uncovered (111) face of CoSi2 with a terminal silicon–cobalt–silicon trilayer, Co atom (in C2CoNO3; bonded to N and 2 C, and to Si and Co of the surface) of reacted Co(CO)3(NO) (split into C2CoNO3 (on Co and Si) and CO (on Co)), coverage 0.91 per nm² / r2SCAN+rVV10 (remark: other products may be lower) / bond length Co-N 1.65 Å / shortest bond length Co-C 1.76 Å / longest bond length Co-C 1.78 Å / bond length Co-Si (to the surface) 2.55 Å / bond length Co-Co (to the surface) 2.61 Å / height above the adsorbate-free surface's top heavy atom 1.9 Å